Within r2SCAN+rVV10, the reaction O-[C4H12NSi]* + MoO2Cl2 → O-MoOCl2(O[C4H12NSi])* at a full inhibitor layer of bis(dimethylamino)dimethylsilane (bound by SiMe2(NMe2)2 + H* → SiC4H12N* + C2H7N; 1.7 per nm²) on amorphous HfO2 with 6.7×10¹⁴ OH/cm² (supercell area of 1.19 nm²) (remark: not checked against measurements; one patch of a glass that a learned potential made) is found to have a reaction energy with the products still adsorbed, referenced to the separated reactants of -1.13 eV.